Simulation summary

r2SCAN gives a (1 0 3) slab of orthorhombic MnSc2Se2S2 in Imma, No. 74 a surface energy of 0.70 J/m2.

the RPA on formation and cohesion (on r2SCAN's orbitals) gives RbTlO2 in R-3m a formation energy by the RPA of -1.17 eV per atom.